Simulation summary

Compound, Space group, Case, Method, Result
Mg2WMoO8, "C2, no. 5", -, PBE, energy of formation -2.3 eV/atom
PdIn2, I4/mmm, -, WC, density of states within about 0.2 eV of the Fermi level 0.245 states/eV per atom; mean Fermi velocity 11.24 10⁵ m/s
In2Ga3P2As3, "Imm2, no. 44", "(010) surface plane, 8.1 Å thin film", LDA, calculated smallest direct gap 0.893 eV
GeSi3, "Fmm2, no. 42", -, PET-OMAD-S (machine-learned potential), volume 22 Å³/atom